DFT-r2SCAN run on TiPd7 (C2/m), Au at the Pd position (next to 12 Pd), 1 out of 28 finished: D(E) averaged from about 0.4 eV below to about 0.4 eV above EF = 0.770 states/eV per atom
DFT (LDA) run on Co3ZnC (Pm-3m), Cd at the Zn position, x_Cd = 25% finished: D(E) averaged from about 0.4 eV below to about 0.4 eV above EF = 1.097 states/eV per atom, spin polarization near the Fermi level = -24.24 %, net spin magnetic moment per cell = 3.616 μB, largest atomic spin magnetic moment = 0.326 μB
PET-MAD-S 1.6 (machine-learned potential) run on TiNbCAs (P63mc), neutral native As interstitial, relative to the pure elements, supercell of 32 atoms finished: formation energy = 6.07 eV
PET-OMat-S (machine-learned potential) run on PdNi4S8 (F-43m), (001) slab, 14.2 Å slab finished: surface energy σ = 0.34 J/m²
PET-OMat-S (machine-learned potential) run on Fe6CoPd5 (Immm) (remark: without LO-TO splitting) finished: maximum zone-center phonon frequency (no LO-TO splitting) = 236 cm^-1
DFT-PBEsol run on pseudolyonsite (copper(II) orthovanadate), Li at the Cu position (site 2 of 2), 1 out of 6 (remark: not the ground state) finished: D(E) averaged from about 0.4 eV below to about 0.4 eV above EF = 0.270 states/eV per atom, spin polarization near the Fermi level = 6.53 %, net spin magnetic moment per cell = 3.964 μB, largest atomic spin magnetic moment = 0.538 μB
vdW-DF-C09 run on BaCuSn2 (Cmcm), (001) slab, 4.6 Å slab finished: D(E) averaged from about 0.2 eV below to about 0.2 eV above EF = 0.691 states/eV per atom
PET-OMat-S (machine-learned potential) run on Sc4GaC2Bi (P-6m2), (11-20) slab, 5.0 Å slab finished: surface energy σ = 1.29 J/m²
HSEsol run on ScIrSn (P4/nmm) finished: D(E) averaged from about 0.4 eV below to about 0.4 eV above EF = 0.213 states/eV per atom
HSEsol run on chalcopyrite zinc tin diarsenide (I-42d) finished: calculated maximum bandgap in the neighbourhood of the Fermi energy = 0.588 eV, calculated energy gap between occupied and unoccupied states = 0.588 eV [experiment: band gap = 0.73 eV]
DFT (LDA) run on Sn2As2Te5 (P-3m1) finished: ΔEf = -0.12 eV atom⁻¹
WC run on Sc4AsS3 (I4/mmm), (100) surface, 13.1 Å film finished: electron work function = 3.00 eV
PET-OMat-S (machine-learned potential) run on La2Zn3Ag5 (C2) finished: volume = 22.0 Å3/atom
DFT-PBEsol run on Au2Ag (Fddd), In at the Ag position, 1 out of 8 finished: D(E) averaged from about 0.4 eV below to about 0.4 eV above EF = 0.283 states/eV per atom
DFT-PBEsol run on PtAg3 (Pm-3m) finished: volume = 16.1 Å3/atom
r2SCAN+SOC run on Sc4GeCBi (P21/m), Cd at the Bi position, 1 out of 4 finished: D(E) averaged from about 0.4 eV below to about 0.4 eV above EF = 0.465 states/eV per atom